PBEsol on HSE06 geometries predicts that calcium on the gallium site neighboring aluminum on the gallium site in monoclinic Ga2O3 (charge +1, spin 1, on the Ga site with 6 O at a mean 2.00 Å and the Ga site with 6 O at a mean 2.00 Å, about C1 symmetry, nucleus: Ga with 6 O at 1.93 to 2.07 Å, 2.07 Å from the atom with the most spin) (remark: the isotropic part lacks core polarization) has a Fermi contact term for ⁶⁹Ga of -19.8 MHz and a ⁶⁹Ga anisotropic hyperfine parameter b (A∥ = a + 2b) of -0.17 MHz.
HSE gives chlorine on the phosphorus site in Ga3AlP4 (P-43m) (alloy with ordered site occupancies) a shortest Cl–Al bond length, q = +2 of 2.42 Å, a chlorine displacement from the lattice site in the +2 charge state of 0.09 Å, a shortest Cl–Al bond length, q = +1 of 2.35 Å, a chlorine displacement from the lattice site in the +1 charge state of 0.14 Å, a shortest Cl–Al bond length, q = 0 of 2.24 Å and a chlorine displacement from the lattice site in the 0 charge state of 0.96 Å.
r²SCAN gives copper in an interstitial position neighboring yttrium on the hafnium site in monoclinic HfO2 (charge 0, atom: O with 1 Cu at 1.96 Å, 2 Hf at 2.11 to 2.12 Å and 1 Y at 2.32 Å, 2.0 Å from the defect) a ground-state Bader charge of O of -1.30 e and an O Bader charge variation ΔQ with respect to the perfect lattice of 0.00 e.
HSE predicts that Ga on As's site near the interface of Al2O3 on As-terminated GaAs(001) (1.5 Å into the GaAs from interface 2, the lower As-terminated (001) face of GaAs against Al2O3, at a site bonded to 1 Al + 1 As + 2 Ga) (remark: one site in one model; a metastable level; includes a wider rearrangement of the stack; not converged with the cell's size; this method missed its lab check; includes rebonding) has a ΔQ (+2/+1) of 23.2 amu^½ Å.
r²SCAN+rVV10//rev-vdW-DF2 gives the reaction HCOOH* → CHOH* + O* on Rh(211) precovered with 5.6 Cl per nm² (1.07 nm² cell) (remark: the same calculation in rev-vdW-DF2 missed its lab check on clean surfaces' barriers; the barrier may be too high, as the path starts above the reactants' lowest state; the slab's lower magnetic state isn't used) an activation energy from the adsorbed reactant of 1.60 eV, a reverse barrier height, Eb,rev, from products at infinite separation on the surface of 1.00 eV, an apparent activation barrier, referenced to the gas-phase reactant of 0.85 eV and a transition-state destabilization relative to the clean surface, both energies referenced to the gas (positive = less stable) of 1.11 eV.
LAK on r²SCAN geometries gives an O atom (bonded to 3 In and 1 Ga; 3.71 Å from the defect) at interstitial H (charge -1; as H on metal; nearest metals In at 1.8 Å, Ga at 1.9 Å, Ga at 2.7 Å, Ga at 3.2 Å and In at 3.2 Å) in amorphous In-Ga-Zn oxide (In:Ga:Zn = 2:1:1) (remark: such values missed their lab check; a learned potential made the glass; the structure isn't a minimum in HSE06; usually not the lowest form at this charge; includes a lasting rearrangement of the glass) a ¹⁷O NMR quadrupolar coupling parameter C_Q of 1.62 MHz.
r²SCAN predicts that ZnSe (F-43m) with Br on 6.25% of the Se sites (1.4×10²¹ cm⁻³) (periodic array of neutral dopants, at the undoped r2SCAN lattice, no spin-orbit coupling) (remark: the same calculation in HSE06 missed its lab check; the sampled k-points may miss some valleys) has an increase in the absorption threshold energy on adding the same number of electrons to the undoped host in jellium of 1.451 eV, an optical effective mass of the undoped host with the same number of electrons added in a jellium background of 0.407 m_e and an unscreened free-carrier plasma energy of the undoped crystal with as many electrons and a uniform neutralising background of 2.16 eV.
r²SCAN predicts that an O atom (bonded to 2 In and 1 Ga; to 1 In, 1 Ga and 1 Zn without the defect; 2.42 Å from the defect) at an O vacancy (charge +2; the missing O was bonded to 3 In; nearest metals In at 2.2 Å, In at 2.4 Å, In at 2.7 Å, Ga at 2.8 Å and Zn at 3.3 Å) in amorphous In-Ga-Zn-O (In:Ga:Zn = 2:3:1) (remark: such values missed their lab check; a learned potential made the glass) has a ¹⁷O NMR quadrupolar coupling parameter C_Q of 6.19 MHz and an electric-field-gradient (EFG) asymmetry η of 0.20.
HSE predicts that cadmium on the boron site in zinc-blende BP (F-43m) (μi = μi(pure element) for every species) (remark: not converged with the cell's size; not checked against measurements) has a defect formation energy E^f for a mid-gap Fermi level of 5.46 eV, a ground-state defect charge for EF − EV = Eg/2 of -1 e, a formation energy at the VBM for charge state +1 of 5.50 eV, a formation energy at the VBM for charge state 0 of 5.71 eV and a formation energy at the VBM for charge state -1 of 6.44 eV.
r²SCAN molecular dynamics gives the recoil ejection of H from the surface of Si0.5Ge0.5(100)-(2×1), with one H on each dimer atom, then modified (added HF: 2.4 per nm²) (kick along the outward normal to the H atom, which has 1 H-Ge bond to the surface and lies 1.66 Å below the highest atom, 1.22 nm² cell at 0 K) (remark: not checked against measurements) a threshold recoil energy of 3.26 eV and a ratio of threshold recoil energy to frozen-atom removal energy of 1.02.
rev-vdW-DF2//r²SCAN+rVV10 predicts that the etch step (*C)3CH + O(g) → (*C)3C• + OH(g) (O• taking H) on diamond(111), with one H on each top C atom (0.88 nm² cell) (remark: not checked against measurements; other bonds change too) has an overall reaction energy, separated reactants to separated products of -0.29 eV, an energy of reaction from the isolated reactants to the adsorbed products, without desorption of -4.70 eV and a product desorption energy of 4.40 eV.
rev-vdW-DF2 predicts that an ordered monolayer of the amine C8H19N (R-NH2 → RNH2*, R = octyl) on pristine (111) facet of Au (3.92 molecules/nm², 2 per cell) (remark: this kind of calculation missed its lab check; such changes were mostly too negative; without the herringbone reconstruction; not every molecule is bonded to the surface) has a ΔWF upon coating of -1.72 eV.
RPBE//rev-vdW-DF2 predicts that the elementary step Hf(NH)I4* → HfI4* + NH* on HfN(100) with mixed Hf/N termination (remark: the saddle has no imaginary mode on a rigid slab) has an activation energy from the adsorbed reactant of 2.07 eV.
HSE gives S on N's site with added H near the interface of Al2O3 on GaN(0001) (4.1 Å from the Al2O3/Ga-face GaN(0001) interface (interface 1), on the GaN side) (remark: one site in one model) a total spin moment in charge state 0 of 0.00 μ_B.
r²SCAN+rVV10 on r²SCAN geometries gives a single interstitial Ta atom in a-Si2N2O (charge state 0, averaged over cells) (remark: not checked against measurements; a learned potential made the glass; a lower path may be missing; a saddle is unconfirmed; the guest binds to a flaw of the glass in some cells) an activation barrier for moving 10 Å from the ground-state site of 5.34 eV.
r²SCAN ΔSCF gives a Zn atom (neighbours O at 1.95, 1.96 and 2.00 Å; H at 1.58 Å; nearest metal Zn at 2.81 Å; 1.58 Å from the defect) at an O vacancy with one H 4.2 Å away (charge -1; as H on metal; the missing O was bonded to 4 Zn; the metals nearest to the vacant site are Zn at 1.5 Å, Zn at 1.7 Å, In at 2.1 Å, Zn at 2.7 Å and Zn at 3.3 Å) in amorphous In-Ga-Zn-O (In:Ga:Zn = 1:1:4) (remark: not checked against measurements; a learned potential made the glass; it may ionize in a larger cell; metals trap two of the electrons, and in HSE06 such forms are almost never as stable as charge +1; without the cell's charged background, about 0.2 eV higher per unit of positive charge) a Zn 2p BE shift vs. mean Zn BE of the defect-free film of -0.12 eV.
PBEsol on r²SCAN+rVV10 geometries gives a freestanding anatase (I41/amd) TiO2 (101) slab with 6 cation layers (p(2×1), clean surfaces, 2 substitutional Nd at Ti sites with 1 O vacancy per 39 Å² cell, dopants in the surface cation layer) (remark: not checked against measurements) a solution energy (taking up hexagonal Nd2O3 and giving off rutile TiO2) of 0.541 eV per Nd and a change in vacuum-level offset upon doping (face nearer the dopants minus far face) of -1.72 eV.
harmonic transition-state theory on rev-vdW-DF2 gives Nb(CH3)3Cl2(ads) → Nb(CH3)2Cl2(ads) + CH3(ads) on the Si-terminated (10-12) surface of NbSi2 at a N(CH3)2 precoverage of 3.3 nm⁻² (surface cell area 1.53 nm²) (remark: this method missed its lab check on clean surfaces' barriers; the layer rearranges into a higher form than its reference, and a lower one may exist; the search may have missed a lower arrangement of the layer; may be too fast, as any rise to the separated fragments isn't counted) a log10 k_fwd (s⁻¹) at 200 °C of 10.8, a log10 k_fwd (s⁻¹) at 300 °C of 11.3, a log10 k_fwd (s⁻¹) at 400 °C of 11.6 and a log10(reaction probability per collision from the gas) at 300 °C, site blocking by the layer ignored of -3.6.
r²SCAN+rVV10//rev-vdW-DF2 predicts that the W(CH3)6 + O → W(CH2)(CH3)5 + OH reaction with all species adsorbed on W(110) (remark: the same calculation in rev-vdW-DF2 missed its lab check) has an activation energy relative to the separately adsorbed reactants of 1.21 eV.
HSE06 on r²SCAN geometries gives an In atom (bonded to 6 O; 2.55 Å from the defect) at interstitial H (charge -1; as a hydroxyl; nearest metals In at 2.5 Å, Ga at 2.6 Å, Ga at 2.6 Å, In at 3.0 Å and Ga at 3.2 Å) in amorphous In-Ga oxide (In:Ga = 1:5) (remark: such values missed their lab check, which had only other elements; a learned potential made the glass; metals trap two of the electrons, and in HSE06 such forms are almost never as stable as charge +1) a C_Q(¹¹⁵In) of 187 MHz.
HSE predicts that yttrium on the germanium site neighboring silicon on the germanium site in hexagonal GeO2 (defect charge 0, electron spin 1/2, point symmetry ~C1) (remark: a lower, rearranged state exists) has a spin population summed over all Ge atoms of -0.01 electrons, a spin population summed over all O atoms of 1.02 electrons, a spin population summed over all Si atoms of 0.00 electrons and a spin population summed over all Y atoms of -0.01 electrons.
r²SCAN predicts that an In atom (bonded to 6 O; 3.46 Å from the defect) at an O vacancy with two H 2.1 and 4.1 Å away (charge +2; as one H on metal and a hydroxyl; the missing O was bonded to 1 In and 2 Ga; the metals nearest to the vacant site are Ga at 2.4 Å, In at 2.5 Å, Ga at 2.6 Å, In at 3.2 Å and In at 3.3 Å) in amorphous In-Ga-Zn-O (In:Ga:Zn = 3:2:1) (remark: not checked against measurements; a learned potential made the glass; without the cell's charged background, about 0.2 eV higher per unit of positive charge; with the core hole its sign may differ) has an initial-state contribution to the In 1s binding energy shift from the average over In atoms in the defect-free film of 0.25 eV and an In 1s binding energy shift in the initial-state approximation, relative to the same atom without the defect of 0.17 eV.
RPBE gives one adsorbed Pd atom on an Ru(0001) substrate (remark: the same calculation in r2SCAN+rVV10 missed its lab check on barriers) a surface migration energy by the hopping mechanism, easiest direction of 0.131 eV.
r²SCAN gives sphalerite-type ZnO with Li and Y occupying 16.7% and 16.7% of the cation sublattice, respectively (cell and ions relaxed to zero stress, single Zn32Li8Y8O48 SQS cell) (remark: not checked against measurements) an a-axis length of 4.621 Å.